According to DFT-PBEsol, the SrCoAsO6 (11-20) surface (P312) (7.3 Å thick film) has an electron affinity of 6.4 eV.

According to DFT-r2SCAN, a (010)-oriented surface of lithium calcium gallium nitride (LiCaGaN2) (P2_1/c) (10.3 Å thick film) has an electron affinity of 1.9 eV.